Computed values

We ran harmonic transition-state theory on rev-vdW-DF2 on the reaction CHCHCHCH* → CHCHCHC* + H* on Mo(110) (remark: this method missed its lab check on barriers) and found that its 200 °C forward rate constant, log10(k/s⁻¹) is 8.8, its 300 °C forward rate constant, log10(k/s⁻¹) is 9.6, its 400 °C forward rate constant, log10(k/s⁻¹) is 10.2 and its log10 of the reverse rate constant in s⁻¹ at 300 °C, per site at unit coverages is 5.8.
When the reaction Ru(EtCp)(dmpd)* → Ru(cyclo[C(CHCH3)CHCHCHCH])(dmpd)* + H* on Ru(0001) precovered with 0.6 (EtCp) per nm² (1.59 nm² cell, dmpd: 2,4-dimethylpentadienyl) is calculated with harmonic transition-state theory on optB88-vdW//rev-vdW-DF2 (remark: the same calculation in rev-vdW-DF2 missed its lab check on clean surfaces' barriers; may be too fast, as any rise to the separated fragments isn't counted), the 200 °C forward rate constant, log10(k/s⁻¹) is 8.8, the 300 °C forward rate constant, log10(k/s⁻¹) is 9.5 and the 400 °C forward rate constant, log10(k/s⁻¹) is 10.1.
We ran harmonic transition-state theory on RPBE//rev-vdW-DF2 on the dissociation of BH$_{2}$N(C(CH$_{3}$)(NCH$_{3}$))(CH$_{3}$)* into BHN(C(CH$_{3}$)(NCH$_{3}$))(CH$_{3}$)* and H* on Rh(111) and found that its 200 °C forward rate constant, log10(k/s⁻¹) is 12.1, its 300 °C forward rate constant, log10(k/s⁻¹) is 12.2, its 400 °C forward rate constant, log10(k/s⁻¹) is 12.3, its log10 of the reverse rate constant in s⁻¹ at 300 °C, per site at unit coverages is 13.1 and its base-10 logarithm of the reactive sticking coefficient at 300 °C is 0.0.
We ran harmonic transition-state theory on rev-vdW-DF2 on the BH$_{3}$ + F → BH$_{2}$ + HF reaction with all species adsorbed on Ir(111) (remark: this method missed its lab check on barriers) and found that its log10 of the forward reaction rate per site in s⁻¹ at unit coverages and 200 °C is 8.7, its log10 of the forward reaction rate per site in s⁻¹ at unit coverages and 300 °C is 9.5, its log10 of the forward reaction rate per site in s⁻¹ at unit coverages and 400 °C is 10.0 and its log10 of the reverse rate constant in s⁻¹ at 300 °C, per site at unit coverages is 8.4.